At the r²SCAN+rVV10 level, perovskite-type BaTiO3 in which silicon replaces 1 of the titanium atoms in 8 formula units (stress-free, space group Cm) (remark: not checked against measurements; functionals give different forms of the perovskite cell) shows a max. Ba displacement from ideal site of 0.22 Å.